DFT results

SiC [P63mc], recoiling Si atom, 4H polytype, on one of the polytype's inequivalent sites, bonded to 4 C, 192-atom cell at 0 K, kicked along [1 -0.61 -0.39 0.7], 33° from pointing at a bonded neighbour, on a line that passes 0.7 Å from the Si atom 3.0 Å ahead
functional: r²SCAN molecular dynamics
peak displacement of the struck atom (11.9 eV recoil): 1.23 angstrom
peak displacement of the struck atom (14.3 eV recoil): 1.40 angstrom
peak displacement of the struck atom (17.2 eV recoil): 1.59 angstrom
peak displacement of the struck atom (20.6 eV recoil): 1.78 angstrom
peak displacement of the struck atom (24.8 eV recoil): 1.94 angstrom
peak displacement of the struck atom (29.7 eV recoil): 2.09 angstrom

amorphous InGaZnO4 surface carrying 6.9 × 10¹⁴ OH/cm², band of the antisymmetric deformation of SiH3 bonded to O (mixed with the bend of OH bonded to Ga and In; the higher in wavenumber of 2 such; one mode per cell) at the reacting site after the step O-H* + SiH3(NiPr2) → O-SiH3* + HNiPr2, 1.2 nm² cell
functional: rev-vdW-DF2
remark: such values missed their lab check in r2SCAN+rVV10; one small patch, and a learned potential made the glass; the product may have lower forms
harmonic vibrational wavenumber ν̃: 937 cm^-1

monoclinic HfO2 [P21/c], Nb on Hf's site next to Zr on Hf's site, charge 0, spin 1/2, about C1 symmetry, nucleus: Hf with 7 O at 2.04 to 2.24 Å, 3.41 Å from the atom with the most spin
functional: HSE06 hybrid DFT
remark: hardly checked against measurements for such a metal; the isotropic part lacks core polarization
¹⁷⁷Hf A-tensor eigenvalue of smallest magnitude: 19.1 MHz
¹⁷⁷Hf HFC principal value A_ii (second largest in magnitude): 19.8 MHz
¹⁷⁷Hf principal hyperfine coupling constant (largest in magnitude): 20.8 MHz

La on Hf's site near the interface of monoclinic HfO2(001) on amorphous SiO2, 0.9 Å into the monoclinic HfO2 from interface 2, at a site bonded to 7 O
functional: HISS
remark: one site in one model; a metastable level in HSE06; the same calculation in HSE06 missed its lab check
(0/-1) charge transition level above the VBM of monoclinic HfO2: 2.04 eV

diamond (C), Al_{C}-Sn_{C} complex, charge 0, spin 1/2, about Cs symmetry
functional: PBEsol on HSE06 geometries
total spin population on the Al atoms: 0.03 electrons
total spin population on the C atoms: 0.95 electrons
total spin population on the Sn atoms: 0.02 electrons

CoAl [Pm-3m, #221], Ar_{i} migration
functional: PBEsol on rescaled r²SCAN geometries
remark: not checked against measurements; run without spin, though r2SCAN would give the crystal moments; the small cell strains the interstitial, raising its energy; the small cell strains the saddle, raising its energy
classical energy barrier to three-dimensional migration (no ZPE): 0.26 eV
E_m for 3D diffusion (incl. r2SCAN ZPE): 0.25 eV

rearranged bare (0001) surface of β-Si3N4 after bromine replaces 4.0 nitrogen atoms per square nanometer in a ratio of 3 Br to one N, 1.50 nm² cell
functional: r²SCAN+rVV10
remark: a rebuilt layer, which a real surface needn't reach
back-bond scission count per cell: 5

orthorhombic YF3, point defect H_{F}, on the 8d site with 3 Y + 8 F neighbours at a mean 2.55 Å
functional: HSE06 hybrid DFT
nearest-neighbour distance d_NN of H (neighbour: F), charge +2: 1.10 angstrom
displacement of H from the lattice site in charge state +2: 1.69 angstrom
nearest-neighbour distance d_NN of H (neighbour: Y), charge 0: 2.24 angstrom
displacement of H from the lattice site in charge state 0: 0.03 angstrom
nearest-neighbour distance d_NN of H (neighbour: Y), charge -2: 2.07 angstrom
displacement of H from the lattice site in charge state -2: 0.87 angstrom

amorphous oxide with a metal composition of In:Ga:Zn = 1:3:2, Zn atom (bonded to 4 O; to 5 O without the defect; 2.27 Å from the defect) at an O vacancy holding one H (charge +1; as H on metal; the missing O was bonded to 2 Ga and 2 Zn; nearest metals Zn at 1.7 Å, Ga at 1.9 Å, Ga at 2.3 Å, Zn at 2.4 Å and Ga at 3.4 Å)
functional: HSE06 on r²SCAN geometries
remark: such values missed their lab check; a learned potential made the glass
⁶⁷Zn C_Q: -16.1 MHz

GaN(10-10) (clean surface), O atom (bonded to O, and to Ga of the surface) of intact adsorbed O3, coverage 1.01 per nm²
functional: HSE06 ΔSCF on r²SCAN+rVV10 geometries
remark: not checked against measurements; at best metastable, as a reacted form is lower; less sure, as electrons probably drifted into a level that the hole pulls down
O 1s core-level shift (CLS) from O bonded to O in the free O3 molecule: -5.11 eV

AlN, Si_{Al}-Zr_{Al} complex, charge 0, spin 1, about C1 symmetry, nucleus: Zr with 5 N at 2.12 to 2.67 Å, part of the defect and with the most spin
functional: r²SCAN on HSE06 geometries
integrated spin magnetization in the atom's Voronoi volume: 1.038 electrons

amorphous In-Ga-O with In:Ga = 1:2, Ga atom (bonded to 5 O; 3.91 Å from the defect) at an O vacancy (charge 0; the missing O was bonded to 1 In and 2 Ga; nearest metals In at 1.6 Å, Ga at 1.7 Å, Ga at 2.4 Å, Ga at 3.2 Å and Ga at 3.7 Å)
functional: r2SCAN meta-GGA
remark: not checked against measurements; a learned potential made the glass; with the core hole its sign may differ
Ga 1s binding energy shift without final-state effects, relative to the Ga average in the defect-free film: 0.09 eV
change in the atom's initial-state Ga 1s binding energy on introducing the defect: -0.04 eV